bare TiN(100), reaction RuO4 → RuO3* + O* at a full inhibitor layer of iodoethane (bound by EtI → C2H5* + I*; 1.7 per nm²), less one molecule per cell,, 1.78 nm² cell, gas at 10 Pa by transition-state theory on optB88-vdW//r2SCAN+rVV10 (remark: not checked against measurements; from a constrained structure, not a true saddle; its electronic state is in doubt; no saddle was found; with estimated vibrations) → log10 of the reaction probability per surface collision at 250 °C 0.0